r2SCAN+rVV10 run on isolated slab with 10 metal-atom layers built from bulk ferroelectric Pca21 ZrO2 in the (101) orientation, polar axis ∥ c, adsorbate-free, P+ and P− faces refer to the as-cut slab (remark: not checked against measurements; the film left that phase as it relaxed, and what it became depends on the search; the k-mesh can miss a band edge) finished: ionisation energy (polarization's positive face) = 5.78 eV, ionisation energy (polarization's negative face) = 5.78 eV, electron affinity (polarization's positive face) = 1.83 eV, electron affinity (polarization's negative face) = 1.82 eV, computed band gap (counting any surface states) = 3.95 eV
one-shot HSE06 on r2SCAN+rVV10 orbitals and geometries run on isolated slab with 8 metal-atom layers built from bulk ferroelectric Pca21 HfO2 in the (011) orientation, polar axis along c, 1 HF adsorbed on each surface per 37 Å² cell (remark: not checked against measurements; it may have no barrier to the lower form; sensitive to the arrangement of H; only metastable; the k-mesh can miss a band edge) finished: ionisation energy (polarization's positive face) = 6.97 eV, ionisation energy (polarization's negative face) = 9.24 eV, electron affinity (polarization's positive face) = 2.45 eV, electron affinity (polarization's negative face) = 4.71 eV, computed band gap (counting any surface states) = 4.53 eV
r2SCAN+rVV10 run on free-standing (101) slab of tetragonal (P42/nmc) Hf0.5Zr0.5O2 with 5 cation layers, orientation given in the axes of a 3.6 × 3.6 × 5.2 Å cell, Hf planes alternating with Zr planes, 4 HF per surface, in-plane cell area 45 Å² (remark: not checked against measurements; it may have no barrier to the lower form; sensitive to the arrangement of H; only metastable; the k-mesh can miss a band edge) finished: ionisation energy (face with the higher vacuum level) = 7.38 eV, ionisation energy (face with the lower vacuum level) = 7.35 eV, electron affinity (face with the higher vacuum level) = 2.37 eV, electron affinity (face with the lower vacuum level) = 2.34 eV, computed band gap (counting any surface states) = 5.00 eV